Simulation summary

Within HSE06 on r2SCAN geometries, the shifted (110) antiphase boundary in CdTe (F-43m) (sheared in-plane away from the ideal structure, repeat length 30 Å) (remark: not checked against measurements; a shift away from the gap comes only from the repetition) is found to have a calculated BGN of 0.026 eV, a valence band edge shift with respect to the perfect crystal of 0.086 eV and an E_CBM − E_CBM(perfect crystal) of 0.060 eV.